Computed values

| Crystal | Space group | Theory | Formation enthalpy [eV/atom] | observed |
|---|---|---|---|---|
| orthorhombic intermetallic CaPdZn | Pnma, orthorhombic | BEEF-vdW | -0.65 | - |
| tetragonal strontium gold indium oxide (Sr20Au7InO32) | I-42m, tetragonal | r2SCANh | -2.21 | - |
| triclinic zirconium rhenium oxide (Zr15ReO32) | P1, triclinic | DFT (r2SCAN) | -3.56 | - |
| monoclinic In24CrAs7Te24 | Cm, monoclinic | r2SCAN+rVV10 | -0.34 | - |
| Pt4Sn5 | P63/mmc | r2SCAN+rVV10 | -0.55 | - |
| monoclinic scandium selenide (Sc6Se5) | C2/m, monoclinic | r2SCAN+rVV10 | -1.64 | - |
| tetragonal potassium lithium telluride (KLiTe2) | I-4m2, tetragonal | r2SCAN+rVV10 | -0.87 | - |
| BaSr4O5 | C2/m | DFT (r2SCAN) | -2.92 | - |
| Ge5Te4Se | Imm2 | r2SCAN+rVV10 | -0.06 | - |
| V8GaC4 | P63/mmc | DFT (r2SCAN) | -0.57 | - |
| monoclinic SiPN3 | Cc, monoclinic | DFT (r2SCAN) | -0.81 | - |
| rhombohedral bismuth scandium telluride (BiScTe3) | R3m, rhombohedral | rev-vdW-DF2 | -0.71 | - |
| SrInP | P4/nmm | DFT (r2SCAN) | -0.88 | - |
| In2GeTe | I-42d | r2SCAN+rVV10 | -0.21 | - |
| monoclinic CaMg7Cd16Se16S8 | Pm, monoclinic | HSEsol | -1.00 | - |
| hexagonal intermetallic Zr6CoGa2 | P-62m, hexagonal | DFT (r2SCAN) | -0.41 | - |
| orthorhombic Co(H2PO2)Cl·H2O | Pbca, orthorhombic | DFT (r2SCAN) | -1.10 | - |
| monoclinic intermetallic Sr3Cu2In3 | C2/m, monoclinic | DFT (r2SCAN) | -0.38 | - |
| orthorhombic intermetallic Pd3CuAl | Cmmm, orthorhombic | DFT (r2SCAN) | -0.52 | - |
| InTi3N2 | P63/mmc | DFT (r2SCAN) | -1.45 | - |
| rhombohedral nickel(II) selenide | R-3m, rhombohedral | r2SCAN+rVV10 | -0.22 | NiSe (phase not stated): formation enthalpy -0.38811 eV/atom |
| monoclinic yttrium bismuth scandium oxide (YBi12Sc11O48) | C2, monoclinic | r2SCANh | -2.13 | - |
| triclinic nickel vanadium oxide (NiV9O15) | P-1, triclinic | DFT (r2SCAN) | -2.54 | - |
| cubic lutetium cadmium oxide (Lu2CdO4) | Fd-3m, cubic | DFT (r2SCAN) | -3.05 | - |